compound	symmetry	method	V/N [Å³ per atom]
Ba$_3$Ag$_2$	#187	r²SCAN	48